DFT results

diamond cubic Si in Fd-3m, interstitial Rh, charge 0, spin 1/2, about C2v symmetry | PBEsol on HSE06 geometries (remark: not a gapped ground state in this method; sensitive to the k-mesh) | net spin on all the Rh atoms 0.26 electrons | net spin on all the Si atoms 0.74 electrons